wurtzite gallium nitride, Ge_Ga–Fe_Ga pair, charge 0, spin 2, about C1 symmetry, nucleus: Ga with 4 N at 1.92 to 1.96 Å, 3.15 Å from the atom with the most spin, the higher in isotropic coupling's size of 2 such
functional: PBEsol on HSE06 geometries
⁶⁹Ga nuclear quadrupole coupling eQV_zz/h: -7.19 MHz
N↑ − N↓ in the atom's Voronoi cell: 0.010 electrons

β-gallium oxide in No. 12, Zn_Ga–Li_Ga pair, charge 0, spin 1/2, on the Ga site with 4 O at a mean 1.84 Å and the Ga site with 4 O at a mean 1.84 Å, about C1 symmetry, nucleus: Ga with 6 O at 1.96 to 2.09 Å, 3.28 Å from the atom with the most spin
functional: r2SCAN on HSE06 geometries
remark: the sign means little, as η is near 1
⁶⁹Ga nuclear quadrupole coupling eQV_zz/h: -13.0 MHz